Computed values

When a (101)-oriented Ni2B surface in I4/mcm (6.4 Å thick layer) is calculated with PBEsol, the average nearest-neighbor distance is 2.019 angstrom, the extent of the slab's atomic coordinates along the surface normal is 5.166 angstrom and the shortest nearest-neighbor distance is 1.973 angstrom.
When a (11-20)-oriented HgBe3S2Se2 surface in R3m (5.5 Å thick layer) is calculated with PBEsol, the electron affinity χ is 4.25 eV.
We ran PET-OMat-S (machine-learned potential) on a (010)-oriented WMnSi2 surface in Amm2 (7.5 Å thick layer) and found that its γ_surf is 2.21 J m-2.
When Bi substituting for Ge (site 2 of 2) in Ge3SiO8 in C2/m (16.7% Bi) is calculated with PBEsol, the cell parameter a is 8.844 angstrom, the cell length b is 5.864 angstrom, the unit-cell edge length c is 4.481 angstrom, the mean distance between the dopant and its 6 nearest neighbours is 2.125 angstrom and the change in cell volume per atom is 7.398 %.
We ran PBE on a neutral F interstitial in GeC3 in P-4m2 (32-atom cell) and found that its net μ_spin per cell is 0.986 Bohr magnetons and its largest local magnetic moment (spin contribution) is 0.189 Bohr magnetons.
When the (0001) surface of Mo2P2O in R-3m (18.6 Å film) is calculated with LDA, the near-Fermi-level density of states (DOS, window half-width ≈ 0.2 eV) is 0.764 states/eV per atom.
When a neutral Si-on-C antisite in 3C-SiC in F-43m (54-atom cell) is calculated with HSE06@PBE, the computed largest spacing between adjacent energy levels near the Fermi level is 1.496 eV and the computed electronic gap between occupied and empty levels is 1.496 eV. Experiment gives undoped SiC (3C, F-43m) a band gap of 2.2 eV (bulk).
When the (100) surface of YRu2Si2 in I4/mmm (6.2 Å film) is calculated with PBEsol, the γ_surf is 2.43 J m-2.